DFT results

Q: What does r2SCAN+D3(BJ) give for monoclinic InGa$_{2}$S$_{4}$ (space group No. 6)?
A: The calculated VBM–CBM gap is 0.00 eV.

Q: What does HSE03+SOC give for the (11-20) surface of TiNbMo (space group P3m1) (6.7 Å film)?
A: The calculated VBM–CBM gap is 0.00 eV.

Task: estimate the r2SCAN+D3(BJ) result for rhombohedral AuCu$_{2}$Sn$_{4}$ (space group No. 166).
Answer: calculated VBM–CBM gap 0.00 eV

Q: What does HISS give for a (11-20)-oriented V$_{2}$CSn MAX phase surface (6.2-Å-thick slab)?
A: The calculated VBM–CBM gap is 0.00 eV.

Task: estimate the HSE06 result for a (10-11)-oriented rhombohedral Au$_{4}$Zn surface (space group No. 166) (5.0-Å-thick slab).
Answer: calculated VBM–CBM gap 0.00 eV

Task: estimate the HSE06 result for a (0001)-oriented trigonal Rh$_{2}$In$_{3}$ surface (space group No. 164) (10.9-Å-thick slab).
Answer: calculated VBM–CBM gap 0.00 eV

Task: estimate the LAK result for orthorhombic Sn$_{2}$Ge$_{5}$Se$_{5}$Te$_{2}$ (space group No. 44).
Answer: calculated VBM–CBM gap 0.00 eV

Task: estimate the r2SCAN result for a (101)-oriented film of BaCaAsF (thickness t ≈ 8 Å (ordered-cell indices)).
Answer: calculated VBM–CBM gap 1.71 eV

Q: What does HSE06+D3 give for an isolated sheet of orthorhombic HgNO$_{3}$I (space group No. 62) (thickness 1 layer)?
A: The calculated VBM–CBM gap is 4.11 eV.

Task: estimate the HSE06 result for the (100) surface of RbLi2F3 (space group I4/mmm) (3.8 Å film).
Answer: calculated VBM–CBM gap 7.47 eV

Task: estimate the HSEsol result for a (100)-oriented tetragonal Ag$_{5}$F$_{4}$Br surface (space group No. 87) (11.7-Å-thick slab).
Answer: calculated VBM–CBM gap 1.74 eV

Q: What does HSE06+D3(BJ) give for trigonal ZnRe$_{2}$O$_{8}$ (zinc perrhenate) (space group No. 164)?
A: The calculated VBM–CBM gap is 5.33 eV.

Q: What does HSE06 give for a (100)-oriented film of LaAu$_{2}$ZnAl (thickness ≈ 8 Å, Si substituted for the outermost Al)?
A: The calculated VBM–CBM gap is 0.00 eV.

Task: estimate the r2SCAN result for a (10-10)-oriented hexagonal GdPdSb surface (space group No. 186) (11.8-Å-thick slab).
Answer: calculated VBM–CBM gap 0.00 eV

Task: estimate the HSE06 result for monoclinic GaSi$_{2}$GeC$_{3}$N (space group No. 6).
Answer: calculated VBM–CBM gap 3.34 eV

Q: What does r2SCAN give for a (101)-oriented tetragonal La$_{2}$Pd$_{2}$Ge surface (space group No. 127) (10.6-Å-thick slab)?
A: The calculated VBM–CBM gap is 0.00 eV.